First-principles data

r²SCAN+rVV10 run on Mn3FeTe4 (I-42m) finished: crystallographic density Dx = 5.41 g cm⁻³, signed distance to the hull of all other phases (positive above) = 35 meV/atom, E_coh = 3.57 eV atom⁻¹
r²SCAN run on Ag5O(SO4)2 (Imm2) finished: crystallographic density Dx = 5.50 g cm⁻³, E_coh = 3.67 eV atom⁻¹
r²SCAN run on ferroelectric SnPS3 finished: crystallographic density Dx = 3.31 g cm⁻³, signed distance to the hull of all other phases (positive above) = -31 meV/atom, E_coh = 3.52 eV atom⁻¹; vs measured: density 3.54 g/cm³ (298 K)
r²SCAN+rVV10 run on LaBiNi2O6 (C2/m) finished: crystallographic density Dx = 6.70 g cm⁻³, signed distance to the hull of all other phases (positive above) = 157 meV/atom, E_coh = 5.11 eV atom⁻¹
r²SCAN+U run on LiVTcO5 (P-1) finished: crystallographic density Dx = 4.07 g cm⁻³, signed distance to the hull of all other phases (positive above) = 21 meV/atom
r²SCAN run on U3CS (Cm) finished: crystallographic density Dx = 13.71 g cm⁻³, E_coh = 6.14 eV atom⁻¹, electronic DOS g(EF) = 1.025 per eV per atom
GGA-PBE run on Ce2Mo2C3 (C2/m) finished: crystallographic density Dx = 7.91 g cm⁻³, signed distance to the hull of all other phases (positive above) = -50 meV/atom, E_coh = 6.72 eV atom⁻¹, electronic DOS g(EF) = 0.78 per eV per atom
r²SCAN run on Pu2O2S (plutonium(III) oxysulfide) (P-3m1) finished: crystallographic density Dx = 10.17 g cm⁻³, E_coh = 6.14 eV atom⁻¹; vs measured: density 9.95 g/cm³ (X-ray)
r²SCAN+U run on Rb3Co2O5 (Pm) finished: crystallographic density Dx = 4.08 g cm⁻³, signed distance to the hull of all other phases (positive above) = 15 meV/atom
r²SCAN+U run on K2MnO4 (C2/m) finished: crystallographic density Dx = 2.83 g cm⁻³; vs measured: K2MnO4 (Pnma): density 2.8 g/cm³ (296 K)
r²SCAN+rVV10 run on Mn2CoH5O (I4mm) finished: crystallographic density Dx = 4.45 g cm⁻³, E_coh = 3.29 eV atom⁻¹
r²SCAN+rVV10 run on Na(HF)2F·H2O (C222_1) finished: crystallographic density Dx = 1.88 g cm⁻³, E_coh = 3.57 eV atom⁻¹
r²SCAN+U run on CsCo2O4 (I-4) finished: crystallographic density Dx = 3.83 g cm⁻³, signed distance to the hull of all other phases (positive above) = 126 meV/atom
r²SCAN run on LiBF4 (lithium fluoroborate) (I4_1/amd) finished: crystallographic density Dx = 2.73 g cm⁻³, signed distance to the hull of all other phases (positive above) = 36 meV/atom, E_coh = 5.02 eV atom⁻¹; vs measured: LiBF4 (P3121): density 1.967 g/cm³
r²SCAN run on CsHgBO3 (C2/c) finished: crystallographic density Dx = 5.15 g cm⁻³, signed distance to the hull of all other phases (positive above) = 92 meV/atom, E_coh = 4.28 eV atom⁻¹
r²SCAN run on Au4In3Sn5 (P-43m) finished: crystallographic density Dx = 9.67 g cm⁻³, signed distance to the hull of all other phases (positive above) = 24 meV/atom, E_coh = 3.25 eV atom⁻¹, electronic DOS g(EF) = 0.34 per eV per atom